Crystal	Symmetry	Case	Method	Density of states within about 0.4 eV of the Fermi energy [states/eV per atom]
trigonal Pt4TaS7Se3	#156	+6.75% shear strain between [1-100] and [0001]	TM	0.199